PBEsol on r2SCAN geometries predicts that glide on (112) with slip vector 1/2[11-1] in cubic NiGa (space group #221) (remark: not checked against measurements) has a generalized stacking fault energy (GSFE) at the end of the slip path, relaxed only normal to the fault plane of 690 mJ/m².
LDA on r2SCAN geometries predicts that glide on (110) with slip vector 1/2[1-11] in cubic RhAl (space group #221) (ε<sub>∥</sub> = +2% (biaxial, in-plane, tension positive)) (remark: not checked against measurements) has a generalized stacking fault energy (GSFE) at the end of the slip path, relaxed only normal to the fault plane of 1461 mJ/m².
RPBE on r2SCAN geometries gives slip by 1/6[-1-12] on (111) in HfC (space group Fm-3m) (remark: not checked against measurements) a generalized stacking fault energy (GSFE) at the end of the slip path, relaxed only normal to the fault plane of 2695 mJ/m².
RPBE on r2SCAN geometries gives glide on (111) with slip vector 1/6[11-2] in cubic Pt (space group #225) (2% in-plane biaxial compression) (remark: not checked against measurements) a generalized stacking fault energy (GSFE) at the end of the slip path, relaxed only normal to the fault plane of 207 mJ/m².